Calculated properties

According to PBEsol, VTaC2 (R-3m) has a bulk resistivity at room temperature of 31 uOhm cm.
At the PBEsol level, copper(II) oxide (CuO) (P4_2/mmc) (uniaxially strained by +2.4% along [001]) shows a bulk resistivity at room temperature of 32 uOhm cm.
According to r2SCAN, AgAl7 (Fm-3m) has a bulk resistivity at room temperature of 7 uOhm cm.
At the r2SCAN level, HfAgZn (P4/nmm) shows a bulk resistivity at room temperature of 26 uOhm cm.
At the r2SCAN level, TiNbWCu (Pmmm) shows a bulk resistivity at room temperature of 23 uOhm cm.
According to r2SCAN, Ag2CuSnS4 (I-4) has a bulk resistivity at room temperature of 58 uOhm cm.
At the r2SCAN level, BaPtAs2 (P2/m) (remark: doubtful) shows a bulk resistivity at room temperature of 40 uOhm cm.
At the r2SCAN level, TaMo7 (Im-3m) shows a bulk resistivity at room temperature of 5 uOhm cm.
According to PBEsol, ordered Ta2W0.5Mo0.5Ru (Amm2) has a bulk resistivity at room temperature of 12 uOhm cm.
At the PBEsol level, Sc2ZrN2 (R-3m) shows a bulk resistivity at room temperature of 22 uOhm cm.
At the r2SCAN level, LaZr2Ir2 (I4/mmm) (on the lattice of LaTa2Ir2) shows a bulk resistivity at room temperature of 32 uOhm cm.
At the r2SCAN level, Y2Pd2Ge (Immm) shows a bulk resistivity at room temperature of 57 uOhm cm.
According to r2SCAN, ZrTiN2 (P-6m2) has a bulk resistivity at room temperature of 21 uOhm cm.
According to PBEsol, nickel monoboride (NiB) (P6_3/mmc) has a bulk resistivity at room temperature of 16 uOhm cm. Measurements on NiB (Cmcm) find a resistivity of 50 μΩ cm (298 K).
According to PBEsol, MoVCu2Ge4 (P4mm) (remark: doubtful) has a bulk resistivity at room temperature of 127 uOhm cm.
According to PBEsol, MgLu2N (P6_3/mmc) has a bulk resistivity at room temperature of 35 uOhm cm.